The recoil ejection of H from the surface of (100)-oriented Si (2×1 reconstruction, starting termination of one H per dimer atom, subsequent HF uptake of 1.7 nm⁻²) (outermost H atom with 1 H-Si bond to the surface, 3.699 eV recoil along the outward surface normal, 1.18 nm² cell, 0 K, single trajectory) was studied in r2SCAN molecular dynamics, where its gain in potential energy (at 2.14 fs) equals 1.13 eV, its gain in potential energy (at 4.97 fs) equals 2.51 eV, its gain in potential energy (at 9.26 fs) equals 3.13 eV and its gain in potential energy (at 15.42 fs) equals 3.38 eV.
The recoil ejection of HfCl from the surface of rearranged form of bare monoclinic HfO2(001), then modified (O replaced by 2 Cl: 2.8 per nm²) (kick along the outward normal to the group HfCl as a whole with ligands that it shared with its neighbours, which has 4 Hf-O, 1 Hf-Cl and 1 Cl-Hf bonds to the surface and whose Hf lies 3.39 Å below the highest atom, 1.06 nm² cell at 0 K, one trajectory after a recoil of 17.78 eV) was studied in r2SCAN molecular dynamics (remark: may be off, as the trajectory didn't conserve energy well), where its gain in potential energy (at 141.91 fs) equals 10.88 eV, its gain in potential energy (at 174.72 fs) equals 11.55 eV, its gain in potential energy (at 204.72 fs) equals 11.48 eV, its gain in potential energy (at 237.72 fs) equals 11.51 eV, its gain in potential energy (at 267.72 fs) equals 11.45 eV and its gain in potential energy (at 305.36 fs) equals 11.04 eV.
Within r2SCAN molecular dynamics, one impact of a neutral 50 eV Ar atom on amorphous SiO2 with fluorine, reconstructed (normally incident, aimed 0.56 Å from F at depth 1.4 Å and 0.92 Å from Si at depth 2.3 Å, substrate temperature 0 K, depths relative to the highest substrate atom, negative above it) (remark: one trajectory, not a mean; a learned potential made the glass) is found to have a gain in potential energy (at 29.5 fs) of 17.60 eV, a gain in potential energy (at 41.8 fs) of 15.39 eV, a gain in potential energy (at 70.1 fs) of 28.39 eV, a gain in potential energy (at 119.4 fs) of 25.18 eV, a gain in potential energy (at 189.5 fs) of 21.54 eV and a gain in potential energy (at 251.9 fs) of 18.12 eV.